formula & space group & theory & E$_{form}$ [eV per atom] \\
\hline
Zr$_3$Pd$_4$Bi$_4$ & I$\bar{4}$2m, tetragonal & r2SCAN & -0.61 \\